Simulation summary

According to HSE, MgRb2O2 in I-42d has a magnetic moment of 0.00 Bohr magnetons per atom. According to r2SCAN+rVV10, LiCd2Zn2AlS6 in I-42d has a magnetic moment of 0.00 Bohr magnetons per atom.